DFT results

With r2SCAN-D4//ωB97X-D3(BJ), we obtain for the gas-phase dissociative ionization e⁻ + SnMe2Cl2 → SnMe2Cl + Cl⁺ + 2 e⁻ (remark: not checked against measurements) a 0 K thermochemical threshold energy of 17.02 eV. Calculations on the gas-phase dissociative ionization e⁻ + ZrF4(OH2) → ZrF4 + H2O⁺ + 2 e⁻ with ωB97M-V//ωB97X-D3(BJ) (remark: not checked against measurements) yield a 0 K thermochemical threshold energy of 13.18 eV. With r2SCAN-D4//ωB97X-D3(BJ), we obtain for the gas-phase dissociative ionization e⁻ + PdMe → Pd + CH3⁺ + 2 e⁻ (remark: not checked against measurements) a 0 K thermochemical threshold energy of 12.25 eV. With r2SCAN-D4//ωB97X-D3(BJ), we obtain for dissociative electron capture by gaseous Ru(O)H2 to give RuH2⁻ and atomic oxygen (remark: not checked against measurements) a 0 K thermochemical threshold energy of 4.65 eV. With CCSD(T)//ωB97X-D3(BJ), we obtain for Br⁻ formation from gaseous CFBr3 by electron-induced ion-pair dissociation, leaving CFBr2⁺ (remark: not checked against measurements) a 0 K thermochemical threshold energy of 7.25 eV. With B2GP-PLYP-D3(BJ)//ωB97X-D3(BJ), we obtain for the gas-phase dissociative electron attachment e⁻ + AlH2(NCO) → AlH(NCO)⁻ + H (remark: not checked against measurements) a 0 K thermochemical threshold energy of 1.99 eV. Calculations on the gas-phase dissociative electron attachment e⁻ + HfCl(OEt) → HfCl + OEt⁻ with r2SCAN-D4//ωB97X-D3(BJ) (remark: not checked against measurements; the spin-orbit correction may lower a closed shell slightly too much) yield a 0 K thermochemical threshold energy of 3.77 eV. With B2GP-PLYP-D3(BJ)//ωB97X-D3(BJ), we obtain for the gas-phase dissociative electron attachment e⁻ + mmp → CH3OCH2C(CH3)2⁻ (as loosely held pieces) + O (parent molecule: 1-methoxy-2-methyl-2-propoxyl radical) (remark: not checked against measurements) a 0 K thermochemical threshold energy of 2.71 eV. With r2SCAN-D4//ωB97X-D3(BJ), we obtain for the gas-phase dissociative ionization e⁻ + Ti(OEt)4 → Ti(OEt)3 + OEt⁺ (rearranged) + 2 e⁻ (remark: not checked against measurements) a 0 K thermochemical threshold energy of 10.50 eV. Calculations on dissociative ionization of gas-phase WO2Cl by electron impact to give WO2⁺ + Cl + 2e⁻ with ωB97M-V//ωB97X-D3(BJ) (remark: not checked against measurements) yield a 0 K thermochemical threshold energy of 13.68 eV. With ωB97M-V//ωB97X-D3(BJ), we obtain for dissociative electron capture by gaseous PCl2Br to give PCl2⁻ and atomic bromine (remark: not checked against measurements) a 0 K thermochemical threshold energy of 0.95 eV. With PBE0-D3(BJ)//ωB97X-D3(BJ), we obtain for the OsO2F + O⁻ channel of DEA to gaseous OsO3F (remark: not checked against measurements) a 0 K thermochemical threshold energy of 2.46 eV.